Q: What does HSE06 ΔSCF on r²SCAN+rVV10 geometries give for a C atom (in C6H16HfN2; bonded to 3 H and C; one of 2 alike) of reacted Hf(NEtMe)4 (split into C6H16HfN2 (on O and Si) and 2 × C3H8N (on Si)) on dehydrated amorphous SiO$_2$ with strained, exposed Si sites and 1.4 free OH/nm² (at a coverage of 0.69/nm²) (remark: not checked against measurements; one small patch, and a learned potential made the glass; the surface is metastable, as it has a lower form; other products may be lower)?
A: The C 1s CLS (ref.: C bonded to 3 H and 1 C in gaseous Hf(NMeEt)4) is -0.05 eV.

Q: What does LAK on r²SCAN+rVV10 geometries give for niobium-doped 2H-MoTe$_2$ (P63/mmc) at a doping level of 4.1×10²⁰ atoms/cm³ (3.12% Mo-site substitution) (layered bulk, periodic dopants (q = 0), undoped r2SCAN+rVV10 cell, w/o SOC) (remark: the same calculation in HSE06 missed its lab check)?
A: The optical mass m$_{opt}$ of the pristine host in the rigid-band approximation (RBA) at equivalent hole doping is 1.14 m_e and the rigid-band unscreened plasma energy of the pristine host at equal hole density is 0.700 eV.